Calculated properties

| Compound | Symmetry | Functional | Mean atomic volume [A^3/atom] |
|---|---|---|---|
| ordered Cs0.5Na0.5O | C2/c | HSE06 | 21.1 |